compound; case; method; remark; result
AlN (0001) face with adsorbed fluorine (F/top-layer Al atomic ratio = 0.75); "surface Al atom (bonded to 3 N and F; 1.8 Å below the adsorbate-free surface's top heavy atom; one of 2 alike) beside intact adsorbed PH3, areal coverage of 1.00 per square nanometer"; r2SCAN ΔSCF on r2SCAN+rVV10 geometries; "its lab check passed, but had no case like this; the slab has an unscreened polarization field; the slab's own field lowers the top's lines by roughly 0.55 eV against the substrate's; its calibration, in a metal, may not carry over; a bond of the surface opens"; core-level Al 2p3/2 binding energy (from the vacuum level of the adsorbate-free surface, calibrated to one measured line) 80.96 eV
bare Cu2O(111); "Al atom (in C4H10AlO; bonded to O and C, and to 2 O of the surface) of reacted AlMe2(OiPr) (split into C4H10AlO (on Cu and O) and CH3 (on O)), coverage 0.81 per nm²"; PBEsol ΔSCF on r2SCAN+rVV10 geometries; "its lab check passed, but had no case like this; another termination may be more stable; the surface is metastable, as it has a lower form; includes a rearrangement of the slab; its calibration, in a metal, may not carry over; other products may be lower"; core-level Al 2p3/2 binding energy (from the vacuum level of the adsorbate-free surface, calibrated to one measured line) 78.34 eV
Si(111):Cl with a single Cl on every topmost Si atom; "Al atom (in C4H10AlO; bonded to O and C, and to Cl of the surface) of reacted AlMe2(OiPr) (split into C4H10AlClO (with Cl from the slab, with no bond to the surface) and CH3 (on Si)), areal coverage of 0.87 per square nanometer"; r2SCAN ΔSCF on r2SCAN+rVV10 geometries; "its lab check passed, but had no case like this; its calibration, in a metal, may not carry over; other products may be lower"; core-level Al 2p3/2 binding energy (from the vacuum level of the adsorbate-free surface, calibrated to one measured line) 79.68 eV
hydroxylated α-Al2O3(1-102) (4.1 terminal OH/nm², 4.1 bridging OH/nm²); "surface Al atom (bonded to 5 O, and to C of the adsorbate; 1.4 Å below the adsorbate-free surface's top heavy atom) beside reacted AlMe3 (split into C2H6Al (on Al and O) and CH3 (on Al)), areal coverage of 0.82 per square nanometer"; HSE06 ΔSCF on r2SCAN+rVV10 geometries; "its lab check passed, but had no case like this; its calibration, in a metal, may not carry over; other products may be lower"; core-level Al 2p3/2 binding energy (from the vacuum level of the adsorbate-free surface, calibrated to one measured line) 78.64 eV
bare (111)-oriented aluminum surface; "surface Al atom (bonded to 9 Al, and to B of the adsorbate; level with the adsorbate-free surface's top heavy atom; one of 2 alike) beside the adsorbed product of the step BH3 → BH2* + H*, areal coverage of 0.91 per square nanometer"; r2SCAN ΔSCF on r2SCAN+rVV10 geometries; "its lab check passed, but had no case like this; the product may have lower forms"; "core-level Al 2p3/2 binding energy (from the Fermi level, calibrated to one measured line) 72.86 eV; core-level Al 2p3/2 binding-energy shift (relative to the substrate's own line) 0.21 eV; initial-state part of the Al 2p3/2 shift (relative to the substrate's own line) 0.18 eV; final-state (screening) part of the Al 2p3/2 shift (relative to the substrate's own line) 0.03 eV"
bare (110)-oriented tungsten surface; Al atom (bonded to 3 Cl, and to 3 W of the surface) of intact adsorbed AlCl3, areal coverage of 0.88 per square nanometer; PBEsol ΔSCF on r2SCAN+rVV10 geometries; "its lab check passed, but had no case like this; its calibration, in a metal, may not carry over; at best metastable, as a reacted form is lower"; core-level Al 2p3/2 binding energy (from the Fermi level, calibrated to one measured line) 73.70 eV
pristine p(2×2)-reconstructed Ge(100) with buckled dimers; "Al atom (in AlCl2; bonded to 2 Cl, and to 2 Ge of the surface) of the adsorbed product of the step AlCl3 → AlCl2* + Cl*, areal coverage of 0.78 per square nanometer"; HSE06 ΔSCF on r2SCAN+rVV10 geometries; "its lab check passed, but had no case like this; its calibration, in a metal, may not carry over; the product may have lower forms"; core-level Al 2p3/2 binding energy (from the vacuum level of the adsorbate-free surface, calibrated to one measured line) 78.28 eV
α-quartz SiO2(10-10) with 7.6 vicinal silanols per nm²; "Al atom (in C2H6Al; bonded to 2 C, and to 2 O of the surface) of the adsorbed product of the step O-H* + AlMe3 → O-AlMe2* + CH4, coverage 0.76 per nm²"; HSE06 ΔSCF on r2SCAN+rVV10 geometries; "its lab check passed, but had no case like this; its calibration, in a metal, may not carry over; the product may have lower forms"; core-level Al 2p3/2 binding energy (from the vacuum level of the adsorbate-free surface, calibrated to one measured line) 78.85 eV